## C₁₁H₇Cl₃N₂O [P-1, no. 2]
HSE results
calculated band gap: 4.31 eV

## Na₂PuSnTe₄ [P2/m, no. 10]
HSE results
calculated band gap: 0.00 eV

## La4YSe5 [I4/m]
r2SCAN+rVV10 results
calculated band gap: 0.00 eV

## KIn₂GaBr₄ [P2/m, no. 10]
HSE results
calculated band gap: 2.11 eV

## NiCoAs₂S₂ [P2₁, no. 4]
HSE results
calculated band gap: 0.00 eV

## BaSnO₃ [P2₁/c, no. 14]
HSE results
calculated band gap: 4.10 eV
lab value: BaSnO3 (phase not stated): band gap 2.99 eV (single crystal, 297 K, indirect, undoped, extrapolated absorption edge, optical absorption)

## K3FeTa2O9 [P-3m1]
HSE results
calculated band gap: 0.00 eV

## Ca6As2PN [P21/c]
HSE results
calculated band gap: 1.88 eV